{"compound": "B2 RuAl", "space_group": "Pm-3m", "system": "+1.6% biaxial strain in the (001) plane", "lab value": "unstrained RuAl (B2, Pm-3m): density = 7.95 g/cm³", "method": "PBEsol", "crystal density [g/cm^3]": 7.933, "average distance from each atom to its closest neighbor [Å]": 2.592, "min. Al–1NN distance [Å]": 2.592, "first-shell Al bond distance (max.) [Å]": 2.592, "relative change in the (001) interplanar spacing [%]": -1.513}
{"compound": "B3 beryllium sulfide", "system": "+3% strain along [111], no Poisson relaxation", "method": "PBE", "E_strain [meV atom⁻¹]": 7.367, "uniaxial stress (+ tensile, − compressive) [GPa]": 5.618}